Calculated properties

Within r2SCAN, Ti9ZnGa2 (#123) is found to have a dNN(Ti–Ga) of 2.82 Å, a nearest-neighbour spacing d(Ti–Ti) of 2.83 Å and a dNN(Ti–Zn) of 2.84 Å.
Ti3Rh2Pt (#65) was studied in r2SCAN, where its dNN(Ti–Rh) equals 2.70 Å and its dNN(Ti–Pt) equals 2.72 Å.
dimolybdenum nitride (#25) was studied in r2SCAN, where its dNN(Mo–N) equals 2.08 Å.
Ba4RhTeI2 (#10) was studied in r2SCAN+rVV10, where its dNN(Ba–Rh) equals 2.96 Å, its dNN(Ba–Te) equals 3.40 Å and its dNN(Ba–I) equals 3.55 Å.
Within r2SCAN+rVV10, TlAcSn2Cl8 (#2) is found to have a dNN(Sn–Cl) of 2.54 Å, a dNN(Ac–Cl) of 2.88 Å and a dNN(Tl–Cl) of 3.17 Å.
ordered Ba0.2Sr0.8Zn (#123) was studied in r2SCAN, where its dNN(Sr–Zn) equals 3.35 Å and its dNN(Ba–Zn) equals 3.51 Å.
NaSrGaP2 (C2/m) was studied in r2SCAN+rVV10, where its dNN(Ga–P) equals 2.42 Å, its dNN(Na–P) equals 2.69 Å and its dNN(Sr–P) equals 2.99 Å.
In8Sn3 (#12) was studied in r2SCAN, where its nearest-neighbour spacing d(In–In) equals 3.14 Å and its dNN(In–Sn) equals 3.16 Å.
Within r2SCAN, LaThNi2 (#11) is found to have a dNN(Th–Ni) of 2.79 Å, a nearest-neighbour spacing d(Ni–Ni) of 2.80 Å and a dNN(La–Ni) of 2.99 Å.
Within r2SCAN+rVV10, Na2LiIrBr6 (R3) is found to have a dNN(Ir–Br) of 2.51 Å, a dNN(Li–Br) of 2.65 Å and a dNN(Na–Br) of 2.84 Å.
MnPt2 (#141) was studied in r2SCAN, where its dNN(Mn–Pt) equals 2.71 Å and its nearest-neighbour spacing d(Pt–Pt) equals 2.72 Å.
CmBr4 (#2) was studied in r2SCAN+rVV10, where its nearest-neighbour spacing d(Br–Br) equals 2.44 Å and its shortest Cm–Br bond length equals 2.83 Å.